Task: estimate the r2SCAN result for K2O (Pnma).
Answer: Debye temperature from elastic wave velocities 283.9 K

Task: estimate the PBEsol result for SrRhCl6 (R-3m) (remark: without LO-TO splitting).
Answer: top zone-centre optical mode 339 cm-1

Task: estimate the AM05 result for In3Al2N3Sb2 (Imm2).
Answer: near-Fermi-level density of states (DOS, window half-width ≈ 0.2 eV) 0.185 states/eV per atom

Q: What does PBEsol give for Ga6NP4As (P3m1)?
A: The shear modulus (VRH average) is 47.12 GPa, the E_VRH is 119.8 GPa, the elastic constant C11 is 149.8 GPa, the elastic constant C12 is 61.25 GPa, the elastic constant C13 is 44.44 GPa and the elastic constant C33 is 184.8 GPa.

Task: estimate the r2SCAN result for ordered Mg0.4Zn0.6Te (Imm2).
Answer: mh* (harmonic average over directions) 0.309 m0

Q: What does sX-LDA give for CaZrPI (R3m) (constrained to the SrZrPI lattice)?
A: The calculated band gap is 0.00 eV.

Q: What does HSE06 give for ScTiPbN (P-3m1) (ordered P-3m1 structure with 0% unlike-atom pairs)?
A: The near-Fermi-level density of states (DOS, window half-width ≈ 0.4 eV) is 0.367 states/eV per atom.

Task: estimate the PBEsol result for USnS (P4/nmm).
Answer: mass density 10.08 g/cc, average nearest-neighbor distance ⟨dNN⟩ 2.721 angstrom, a 3.924 angstrom, c 8.315 angstrom and average Sn-site bond length (4 nearest neighbors) 2.775 angstrom